crystal	symmetry	case	theory	remark	result
Cu2HgSnSe2S2	Fmm2	-	DFT (r2SCAN)	-	energy of formation -0.4 eV/atom
L12 TiCo3(311) surface	-	4.3 Å thick film	DFT (r2SCAN)	doubtful	density of states within about 0.2 eV of the Fermi level 0.692 states/eV per atom; spin polarisation near the Fermi level -42.40 %; largest spin moment on one atom 1.871 μB